With WC+SOC, we obtain for ZrHg₂Sb (space group I4̄m2, #119) (-2.4% biaxial (001) strain at constant perpendicular cell length) a DOS near E_F (about ±0.2 eV) of 0.479 states/eV per atom and a mean magnitude of the group velocity on the Fermi surface of 4.520 10⁵ m/s.

With RPA@r²SCAN, we obtain for V₆MoFe (space group Pm3̄, #200) a formation energy of -0.02 eV/atom.

With r2SCAN meta-GGA, we obtain for Ge7S5SeTe (space group R3m) a calculated E_g^dir of 0.719 eV.

Calculations on Ta₅WMn₄ (space group P4/mmm, #123) (under 6 GPa pressure) with HISS yield a cell volume per atom of 14.4 A^3/atom.